Simulation summary

the gas-phase reaction ZrCpCl3 → ZrCpCl2 + Cl
functional: a collision-limit estimate on PBE0-D3(BJ)
remark: not checked against measurements
common logarithm of an upper bound on the high-pressure-limit rate constant in s⁻¹ at 200 °C: -33.4
common logarithm of an upper bound on the high-pressure-limit rate constant in s⁻¹ at 300 °C: -24.7
common logarithm of an upper bound on the high-pressure-limit rate constant in s⁻¹ at 400 °C: -18.5

N-site-doped AlN (P63mc, [O]/([O]+[N]) = 6.25%, N_O = 3.0×10²¹ cm⁻³), neutral dopants on a regular lattice, r2SCAN cell of the dopant-free crystal, SOC off
functional: r2SCAN
remark: the same calculation in HSE06 missed its lab check; the Fermi level is uncertain; the sampled k-points may miss some valleys
Fermi energy referenced to the VBM: 5.822 eV
blue shift of the absorption edge: 1.063 eV

the aqueous cleavage of the Si-Si bond of Si(OH)3-SiH2SiH3 (a cluster model of silicon) by OH⁻, 3 further explicit waters, etchant at 1 mol/L, associative path
functional: ωB97M-V/SMD//B3LYP-D4
remark: this method missed its lab check; the change with temperature is unreliable
Gibbs energy of activation at 80 °C taken as the largest increase from the reactants or any preceding minimum: 47.6 kJ/mol
log10 k (Eyring, per bond, k in s⁻¹, 80 °C, 1 M etchant): 5.8

W(110)/a-HfO2/W(110) stack with 6.2 extra O atoms per nm², interstitial O (1.3 Å outside the electrode's outer plane; nearest its centre are O at 0.0 Å, W at 2.0 Å and W at 2.1 Å) in a stack
functional: PBEsol on r2SCAN geometries
remark: atoms' shifts narrowly missed their lab check; one small model of the interface; the stack has a lower, rebuilt form; includes a wider rearrangement of the stack
defect-induced initial-state ΔEB(W 4f) for one atom at a distance of 3.6 Å from the defect center: 0.05 eV
defect-induced initial-state Hf 4f binding-energy shift for one atom 3.6 Å from the defect center (lower-valued of 2 site types at that distance): 0.04 eV
initial-state ΔBE(Hf 4f) due to the defect (single atom, higher ΔBE of 2 site types 3.6 Å from defect center): 0.16 eV
defect-induced initial-state ΔEB(O 1s) for one atom at a distance of 3.6 Å from the defect center: 0.05 eV